Computed values

Compound	Symmetry	Case	Theory	Result
orthorhombic AlVMoO₄ (aluminum vanadium molybdenum oxide)	Imma	-	r²SCAN+U	modulus of rigidity (G) 79 GPa; E-modulus 209 GPa
orthorhombic Pt₂Al₃Si (platinum aluminum silicide)	Pmma	(011) surface	r2SCAN	γ_surf 1.30 J/m2